compound; case; functional; remark; E_mix (reference: MnP2SnS6 and MnP2SnSe6 sheets of the same type) [meV atom⁻¹]
MnP2SnSe4S2; sheet; PBE; doubtful: it includes the strain energy of another functional's geometry; 1.040